DFT results

Tm(SeO3)F (No. 14) by r2SCAN meta-GGA → mean electron effective mass 1.60 m_e